{"compound": "B₂Nb₃Ru₅", "space_group": "P4/mbm", "system": "neutral missing boron atom (v(B)), calculated in a cell of 40 atoms", "method": "optB88-vdW", "near-Fermi-level density of states (DOS, window half-width ≈ 0.4 eV) [states/eV per atom]": 0.376}
{"compound": "IrSn₂", "space_group": "Fm-3m", "method": "r2SCAN meta-GGA", "near-Fermi-level density of states (DOS, window half-width ≈ 0.4 eV) [states/eV per atom]": 0.410}
{"compound": "Co₆HfSi₆Zr₂", "space_group": "I4/mmm", "system": "cobalt-site nickel (Ni(Co)) (site 2 of 2), 8.33% Ni-doped", "method": "r²SCAN+rVV10", "near-Fermi-level density of states (DOS, window half-width ≈ 0.4 eV) [states/eV per atom]": 0.471, "spin polarisation near the Fermi level [%]": 1.39, "net spin magnetization integrated over the cell [μB]": 0.825, "max. atomic spin moment m_s [μB]": 0.457}
{"compound": "Nb", "system": "substitutional arsenic atom (As(Nb)), 12.5% As-doped", "method": "TM", "near-Fermi-level density of states (DOS, window half-width ≈ 0.4 eV) [states/eV per atom]": 0.699}
{"compound": "In₂Pd₉Y", "space_group": "P4/mmm", "system": "neutral yttrium-on-indium antisite defect (Y(In)), calculated in a cell of 24 atoms", "method": "DFT (PBEsol)", "near-Fermi-level density of states (DOS, window half-width ≈ 0.4 eV) [states/eV per atom]": 0.658}
{"compound": "Al₃Ru₂", "space_group": "I4/mmm", "method": "r²SCAN+SOC", "near-Fermi-level density of states (DOS, window half-width ≈ 0.4 eV) [states/eV per atom]": 0.293}
{"compound": "La₆NOSn₂", "space_group": "Fm-3m", "system": "oxygen-site carbon (C(O)), 1 out of 4", "method": "HSE06 hybrid DFT", "remark": "doubtful", "near-Fermi-level density of states (DOS, window half-width ≈ 0.4 eV) [states/eV per atom]": 0.537}
{"compound": "Ga₈Ru₃Y₃", "space_group": "C2/m", "system": "neutral gallium interstitial (Gaᵢ), calculated in a cell of 28 atoms", "method": "HSEsol", "near-Fermi-level density of states (DOS, window half-width ≈ 0.4 eV) [states/eV per atom]": 0.373}
{"compound": "BaCaGa₂Si₂", "space_group": "P6₃/mmc", "system": "neutral missing barium atom (v(Ba)), calculated in a cell of 36 atoms", "method": "PBEsol+D3(BJ)", "near-Fermi-level density of states (DOS, window half-width ≈ 0.4 eV) [states/eV per atom]": 0.353}
{"compound": "BaMg4Ge2Si", "space_group": "P4/mmm", "system": "neutral Ge interstitial, 32-atom cell", "method": "DFT-LDA", "near-Fermi-level density of states (DOS, window half-width ≈ 0.4 eV) [states/eV per atom]": 0.248}
{"compound": "Bi₄In₅Sn₂", "space_group": "P2/m", "system": "neutral bismuth-on-tin antisite defect (Bi(Sn)), calculated in a cell of 33 atoms", "method": "HISS", "near-Fermi-level density of states (DOS, window half-width ≈ 0.4 eV) [states/eV per atom]": 0.400}
{"compound": "AgPd₂Zn", "space_group": "Fm-3m", "system": "neutral silver-on-palladium antisite defect (Ag(Pd)), calculated in a cell of 32 atoms", "method": "HSE06 hybrid DFT", "near-Fermi-level density of states (DOS, window half-width ≈ 0.4 eV) [states/eV per atom]": 0.204}
{"compound": "Co₇V", "space_group": "Fm-3m", "system": "neutral missing vanadium atom (Va(V)), calculated in a cell of 32 atoms", "method": "r²SCAN+rVV10", "remark": "doubtful", "near-Fermi-level density of states (DOS, window half-width ≈ 0.4 eV) [states/eV per atom]": 0.788, "spin polarisation near the Fermi level [%]": -65.78, "net spin magnetization integrated over the cell [μB]": 42.88, "max. atomic spin moment m_s [μB]": 2.049}
{"compound": "OP₃S₄Sc₈", "space_group": "R-3m", "method": "r2SCAN meta-GGA", "near-Fermi-level density of states (DOS, window half-width ≈ 0.4 eV) [states/eV per atom]": 0.395}
{"compound": "BaGa₃In₄", "space_group": "P4/mmm", "method": "HSE06 hybrid DFT", "near-Fermi-level density of states (DOS, window half-width ≈ 0.4 eV) [states/eV per atom]": 0.289}
{"compound": "AgNbPd₁₄", "space_group": "P4/mmm", "system": "palladium-site iron (Fe(Pd)) (site 1 of 5), 1 out of 28", "method": "PBEsol+SOC", "near-Fermi-level density of states (DOS, window half-width ≈ 0.4 eV) [states/eV per atom]": 1.037, "net spin magnetization integrated over the cell [μB]": 4.603, "max. atomic spin moment m_s [μB]": 3.307, "maximum magnitude of the site-projected orbital moment [μB]": 0.059}
{"compound": "FeNbO₆Pb₂", "space_group": "I4/mmm", "method": "DFT (PBEsol)", "remark": "not the ground state", "near-Fermi-level density of states (DOS, window half-width ≈ 0.4 eV) [states/eV per atom]": 0.190, "spin polarisation near the Fermi level [%]": 1.82, "max. atomic spin moment m_s [μB]": 3.826, "experimental value": "PbFe0.5Nb0.5O3 (alloy, rhombohedral perovskite, R3): ordered moment 0.8 μB (polycrystal, for Fe, 77 K, neutron diffraction)"}
{"compound": "PtRhV₆", "space_group": "Pm-3", "method": "vdW-DF-cx", "near-Fermi-level density of states (DOS, window half-width ≈ 0.4 eV) [states/eV per atom]": 1.154}
{"compound": "Fe₂Ge₂Y", "space_group": "I4/mmm", "system": "iron-site cobalt (Co(Fe)), 1 out of 10", "method": "DFT (PBEsol)", "near-Fermi-level density of states (DOS, window half-width ≈ 0.4 eV) [states/eV per atom]": 0.907, "spin polarisation near the Fermi level [%]": -26.18, "net spin magnetization integrated over the cell [μB]": 3.719, "max. atomic spin moment m_s [μB]": 1.119}
{"compound": "CaCuSn", "space_group": "Pnma", "system": "tin-site lead (Pb(Sn)), 1 out of 8", "method": "MGGAC", "near-Fermi-level density of states (DOS, window half-width ≈ 0.4 eV) [states/eV per atom]": 0.394}
{"compound": "Al₈Mn₅", "space_group": "R3m", "method": "r2SCAN meta-GGA", "near-Fermi-level density of states (DOS, window half-width ≈ 0.4 eV) [states/eV per atom]": 0.476, "spin polarisation near the Fermi level [%]": -23.53, "max. atomic spin moment m_s [μB]": 3.388}
{"compound": "MoRe₂S₄Te₄W", "space_group": "Cm", "method": "vdW-DF-cx", "near-Fermi-level density of states (DOS, window half-width ≈ 0.4 eV) [states/eV per atom]": 0.224}
{"compound": "N₃TiZr₂", "space_group": "P-62c", "method": "MS0", "near-Fermi-level density of states (DOS, window half-width ≈ 0.4 eV) [states/eV per atom]": 0.549, "ΔH_mix relative to TiN (P-62m) and ZrN (P-62m) [meV per atom]": 47.41}
{"compound": "AlRu₄TaTi₂", "space_group": "R3m", "system": "tantalum-site niobium (Nb(Ta)), 1 out of 4", "method": "r2SCAN meta-GGA", "near-Fermi-level density of states (DOS, window half-width ≈ 0.4 eV) [states/eV per atom]": 0.135}